First-principles data

We ran RPBE on F at the Σ9 (114)[1-10] symmetric tilt grain boundary in bcc Mo (one solute atom per 0.84 nm²) (remark: the same calculation in r2SCAN missed its lab check) and found that its solute segregation energy to the lowest-energy site from a substitutional site in bulk Mo (negative if bound) is -2.52 eV.